Calculations on AuLi₅As₂ [Pmma] with r2SCAN+rVV10 yield a magnetic moment of 0.00 μB per atom.
Calculations on beta-tellurium(VI) oxide with diffusion Monte Carlo on cohesion (with LDA's fixed nodes, against r2SCAN) yield a change in cohesive energy on going from DFT to diffusion QMC of -0.39 eV per atom.
Calculations on Li3Fe2O5 [P-1] with r2SCAN+U yield a site magnetic moment (max.) of 3.90 Bohr magnetons, a magnetic polarization J of 0.53 T and an energy of the lowest non-ferromagnetic order relative to the ferromagnetic state of -58.3 meV per magnetic atom.
With r2SCAN meta-GGA, we obtain for dititanium trioxide (Ti₂O₃) [C2/m] (remark: the magnetic order is undecided) a site magnetic moment (max.) of 0.33 Bohr magnetons, a magnetic polarization J of 0.15 T, an abs(P(EF)) of 1 % and an energy of the lowest non-ferromagnetic order relative to the ferromagnetic state of 2 meV per magnetic atom.